Computed values

[GAM] Mo4Ta5W [P4/mmm]: formation energy from the elements = -0.15 eV atom⁻¹